First-principles data

ZrAl2 (P6/mmm), -4.5% uniaxial strain along [1-100], other dimensions held by vdW-DF3-opt2 => lowest optical phonon at the zone centre (negative if imaginary) 139.1 cm⁻¹
barium cobalt boride BaCo2B2 (No. 139) by DFT (PBEsol) => lowest optical phonon at the zone centre (negative if imaginary) 97.29 cm⁻¹, resistivity from phonons at 300 K (in the basal plane) 20.61 μΩ cm, resistivity from phonons at 300 K (along c) 33.32 μΩ cm, electron-phonon coupling constant λ 0.238, electrons' mean free path at 300 K 9.513 nm
beta-KrF2, at 1.5 GPa by BEEF-vdW => lowest optical phonon at the zone centre (negative if imaginary) 36.84 cm⁻¹
AlGa2NSb2 (No. 156) by DFT-LDA => lowest optical phonon at the zone centre (negative if imaginary) 40.99 cm⁻¹
tin germanide SnGe5 (No. 156), at 1.5 GPa by DFT (PBEsol) => lowest optical phonon at the zone centre (negative if imaginary) 42.51 cm⁻¹
Ni4BP (P4/mmm) by DFT (PBEsol) => lowest optical phonon at the zone centre (negative if imaginary) 148.4 cm⁻¹, resistivity from phonons at 300 K (in the basal plane) 10.15 μΩ cm, resistivity from phonons at 300 K (along c) 8.034 μΩ cm, electron-phonon coupling constant λ 0.312, electrons' mean free path at 300 K 12.29 nm
InGa3Te2Se2 (R3m), +0.5% biaxial strain in the (0001) plane by PET-OMat-S+D3(BJ) (machine-learned potential) => lowest optical phonon at the zone centre (negative if imaginary) 17.35 cm⁻¹
Sr5Sb2OTe (No. 123) by HSE06 hybrid DFT => lowest optical phonon at the zone centre (negative if imaginary) 40.11 cm⁻¹
lead hafnium titanium oxide Pb2HfTiO6 (No. 146) by r2SCAN meta-GGA => lowest optical phonon at the zone centre (negative if imaginary) 85.53 cm⁻¹, mean electronic relative permittivity 4.732, long-wavelength refractive index (mean over directions) 2.175, birefringence (extraordinary less ordinary index) -0.156
gallium vanadium oxide GaVO4 (No. 227) by DFT (PBEsol) => lowest optical phonon at the zone centre (negative if imaginary) 109.6 cm⁻¹, mean electronic relative permittivity 4.734, long-wavelength refractive index (mean over directions) 2.176, birefringence (extraordinary less ordinary index) 0.000
Ca8Cd3Ag intermetallic (No. 89), on the lattice of Ca8Zn3Ag by DFT (PBEsol) => lowest optical phonon at the zone centre (negative if imaginary) 23.27 cm⁻¹
Al5N4P (No. 119) by r2SCAN meta-GGA => lowest optical phonon at the zone centre (negative if imaginary) 143.6 cm⁻¹